Simulation summary

## TaCoNiZn intermetallic in F-43m
r2SCAN meta-GGA results
electron occupation of the 3d subshell per zinc atom: 9.9
occupied Zn 3d band center relative to the Fermi level: -7.40 eV

## orthorhombic potassium thioantimonate
r2SCAN+rVV10 results
electron occupation of the 3p subshell per potassium atom: 6.0
band center ε_3p − E_VBM of occupied K states: -12.60 eV
electron occupation of the 5s subshell per antimony atom: 1.3
band center ε_5s − E_VBM of occupied Sb states: -10.03 eV
electron occupation of the 5p subshell per antimony atom: 2.5
electron occupation of the 3p subshell per sulfur atom: 4.9

## LaMg2Cu2Ge2 in R-3m
r2SCAN meta-GGA results
electron occupation of the 4s subshell per germanium atom: 1.5
occupied Ge 4s band center relative to the Fermi level: -9.12 eV
electron occupation of the 4p subshell per germanium atom: 3.7
occupied Ge 4p band center relative to the Fermi level: -3.06 eV

## Ca4IrPd in C2/c
r2SCAN meta-GGA results
electron occupation of the 5d subshell per iridium atom: 8.8
occupied Ir 5d band center relative to the Fermi level: -1.96 eV
electron occupation of the 4d subshell per palladium atom: 9.7
occupied Pd 4d band center relative to the Fermi level: -2.79 eV

## LiFe(AsO4)(CO3) in P1
r2SCAN+U results
electron occupation of the 4p subshell per arsenic atom: 1.2
band center ε_4p − E_VBM of occupied As states: -4.70 eV
electron occupation of the 2p subshell per oxygen atom: 4.9
band center ε_2p − E_VBM of occupied O states: -2.83 eV

## ScAuIn in P63/mmc
r2SCAN meta-GGA results
electron occupation of the 5p subshell per indium atom: 2.5
occupied In 5p band center relative to the Fermi level: -3.37 eV

## ScCuSn2 intermetallic in Cmcm
r2SCAN meta-GGA results
electron occupation of the 5p subshell per tin atom: 3.0
occupied Sn 5p band center relative to the Fermi level: -3.48 eV

## TiTaP (titanium tantalum phosphide) in Pnma
r2SCAN meta-GGA results
electron occupation of the 3d subshell per titanium atom: 3.0
occupied Ti 3d band center relative to the Fermi level: -2.14 eV
electron occupation of the 5d subshell per tantalum atom: 4.3
occupied Ta 5d band center relative to the Fermi level: -2.94 eV
electron occupation of the 3p subshell per phosphorus atom: 3.7
occupied P 3p band center relative to the Fermi level: -5.06 eV

## CsAgAsSe3 in C2/m
r2SCAN+rVV10 results
electron occupation of the 4p subshell per arsenic atom: 2.9
electron occupation of the 4p subshell per selenium atom: 4.6
band center ε_4p − E_VBM of occupied Se states: -1.91 eV

## C9H11Cl3N2O3 in P-1
r2SCAN+rVV10 results
electron occupation of the 2p subshell per nitrogen atom: 3.6
band center ε_2p − E_VBM of occupied N states: -4.14 eV
electron occupation of the 3p subshell per chlorine atom: 5.0
band center ε_3p − E_VBM of occupied Cl states: -3.19 eV

## K2LiCrH6 (potassium lithium chromium hydride) in P-3m1
r2SCAN meta-GGA results
electron occupation of the 3p subshell per potassium atom: 6.0
band center ε_3p − E_VBM of occupied K states: -12.76 eV
electron occupation of the 3d subshell per chromium atom: 4.9
band center ε_3d − E_VBM of occupied Cr states: -0.68 eV
electron occupation of the 1s subshell per hydrogen atom: 1.4
band center ε_1s − E_VBM of occupied H states: -1.64 eV

## ZrIr2Pd intermetallic in P4/mmm
r2SCAN meta-GGA results
electron occupation of the 4d subshell per zirconium atom: 3.0
occupied Zr 4d band center relative to the Fermi level: -3.27 eV
electron occupation of the 5d subshell per iridium atom: 7.9
occupied Ir 5d band center relative to the Fermi level: -2.92 eV
electron occupation of the 4d subshell per palladium atom: 9.1
occupied Pd 4d band center relative to the Fermi level: -3.81 eV

## Nd2GeB2O8 in Pbcn
r2SCAN meta-GGA results
electron occupation of the 5d subshell per neodymium atom: 1.1
band center ε_5d − E_VBM of occupied Nd states: -2.47 eV
electron occupation of the 4s subshell per germanium atom: 0.6
band center ε_4s − E_VBM of occupied Ge states: -7.12 eV
electron occupation of the 4p subshell per germanium atom: 1.0
band center ε_4p − E_VBM of occupied Ge states: -3.91 eV

## Ba3Sr2Ca intermetallic in Cmmm
r2SCAN meta-GGA results
electron occupation of the 5p subshell per barium atom: 6.0
occupied Ba 5p band center relative to the Fermi level: -14.59 eV

## CsRb2Bi intermetallic in Fm-3m
r2SCAN+rVV10 results
electron occupation of the 5p subshell per cesium atom: 6.0
band center ε_5p − E_VBM of occupied Cs states: -10.37 eV
electron occupation of the 4p subshell per rubidium atom: 6.0
band center ε_4p − E_VBM of occupied Rb states: -12.31 eV
electron occupation of the 6s subshell per bismuth atom: 1.8
band center ε_6s − E_VBM of occupied Bi states: -8.91 eV

## Mg2CuZn3 intermetallic in P6_3/mmc
r2SCAN meta-GGA results
electron occupation of the 3d subshell per copper atom: 9.8
occupied Cu 3d band center relative to the Fermi level: -3.44 eV
electron occupation of the 3d subshell per zinc atom: 10
occupied Zn 3d band center relative to the Fermi level: -7.88 eV